crystal  space group  system  method  remark  result  measured
gadolinium bismuth oxide (GdBi3O6)  C2/c, No. 15  -  DFT (r2SCAN)  -  atomic volume 18 Å³ per atom  -
SrBaSF2  P3m1, No. 156  -  DFT (r2SCAN)  -  atomic volume 23 Å³ per atom  -
rock-salt potassium fluoride  -  -  DFT (PBEsol)  -  ΔHf -2.7 eV per atom  formation enthalpy = -576.27 kJ/mol (298 K)
SnCa4Se2S3  R-3m, No. 166  -  DFT (r2SCAN)  -  ε_elec from r2SCAN 6.12  -
Sc2Zr4GeSe12  C2/m  -  DFT (r2SCAN)  -  elastic shear modulus 24 GPa; Young's modulus (Y) 57 GPa  -
BaPd3O4  Pm-3n  -  DFT (r2SCAN)  -  bulk modulus B 159 GPa  -
Cu2BaTeSe  Pnma, No. 62  -  HSE06+D3  -  atomic volume 22 Å³ per atom  -
YPd4Cu6Au2 intermetallic  Immm, No. 71  (001) face  RPBE  on the YPd2Au2 side of (001), C next to Pd, O to Au and Y  RPBE activation energy for CO2 dissociation from the gas phase 1.26 eV; dissociative chemisorption energy of CO2 with fragments on neighbouring sites at the RPBE level 0.57 eV; CO2 dissociation TS energy (RPBE) 1.26 eV  -
rubidium copper phosphide (Rb2CuP)  Pnma, No. 62  -  DFT (r2SCAN)  -  magnetization M 0.0 Bohr magnetons per atom  -
potassium trichlorostannate  Pna21, No. 33  -  r2SCAN+rVV10  -  theoretical density 2.86 g cm⁻³; E_compound − E_competing phases 17 meV per atom; cohesive energy Ec 3.32 eV per atom  -
TiMn6Al5  Immm  -  DFT (r2SCAN)  -  bulk modulus B 95 GPa  -
Mg3In2SnTe8  P-4  -  r2SCAN+rVV10  -  theoretical density 4.84 g cm⁻³; cohesive energy Ec 3.04 eV per atom  -